When monoclinic GeNa<sub>2</sub>Rh<sub>2</sub>Se<sub>6</sub> (C2/m, no. 12) is calculated with DFT (r2SCAN), the average electron effective mass is 1.10 m₀.
When KGaCl4 (Pnna) is calculated with r2SCAN+rVV10, the occupation n_3p per K atom is 6.0, the barycentre of the filled part of the K 3p band referenced to the valence band edge E<sub>v</sub> is -10.93 eV, the occupation n_4s per Ga atom is 0.8, the barycentre of the filled part of the Ga 4s band referenced to the valence band edge E<sub>v</sub> is -7.37 eV, the occupation n_4p per Ga atom is 1.5 and the occupation n_3p per Cl atom is 5.5.